compound & system & theory & result \\
\hline
the product complex of the gas-phase ligand exchange GeH2Cl2 + AlH3 → GeH3Cl + AlH2Cl & singlet & ωB97X-D3(BJ) & r_Al–Cl (bond formed during the reaction) 2.14 angstrom; Mayer bond order of the Al–Cl bond formed in the reaction 1.02 \\
the gas-phase ligand exchange Co(tmeda)Cl2 + AlH(CH3)2 → CoH(tmeda)Cl + Al(CH3)2Cl & tmeda: tetramethylethylenediamine & ωB97X-D3(BJ) & r(Al–Cl) for the bond formed in the second product 2.11 angstrom; Mayer bond order of the new Al-Cl bond in the second product 1.14; partial atomic charge of aluminum in the second product (Hirshfeld method) 0.58 e \\